Calculated properties

revPBE run on HfVN2 (P-3m1) finished: net moment = 0.33 μB/atom
DFT-PBE run on SnGeSe₂ (#123) finished: bulk modulus = 53 GPa
DFT-PBEsol run on Rb₂BaMgP₂O₈ (#164) finished: elastic constant C33 = 153.6 GPa, elastic constant C44 = 26.59 GPa, Poisson's ratio (Hill average) = 0.283, longitudinal speed of sound in a polycrystal = 5.395 km/s, transverse speed of sound in a polycrystal = 2.968 km/s, elastic Debye temperature = 410.5 K
AM05 run on TiNbGe₂Si₂ (#22) finished: energy of formation = -0.56 eV/atom